DFT results

strontium nickel tin nitride (Sr₂Ni₂Sn₂N) (C2/m) was studied in DFT (r2SCAN), where its interband imaginary permittivity ε″ at 0.5 eV equals 52, its interband imaginary permittivity ε″ at 0.75 eV equals 30, its interband imaginary permittivity ε″ at 1 eV equals 20, its interband imaginary permittivity ε″ at 1.25 eV equals 17, its interband imaginary permittivity ε″ at 1.5 eV equals 14 and its interband imaginary permittivity ε″ at 2 eV equals 12.
intermetallic ErZnAl (P6₃/mmc) was studied in DFT (r2SCAN), where its interband imaginary permittivity ε″ at 0.5 eV equals 31, its interband imaginary permittivity ε″ at 0.75 eV equals 14, its interband imaginary permittivity ε″ at 1 eV equals 14, its interband imaginary permittivity ε″ at 1.25 eV equals 28, its interband imaginary permittivity ε″ at 1.5 eV equals 23 and its interband imaginary permittivity ε″ at 2 eV equals 11.
intermetallic Hf₃Rh₂Pd (P4/mmm) was studied in DFT (r2SCAN), where its interband imaginary permittivity ε″ at 3 eV equals 6.6 and its interband imaginary permittivity ε″ at 5 eV equals 12.
Within DFT (r2SCAN), intermetallic MgPdAgAu (F4̄3m) is found to have an interband imaginary permittivity ε″ at 3 eV of 7.1 and an interband imaginary permittivity ε″ at 5 eV of 3.7.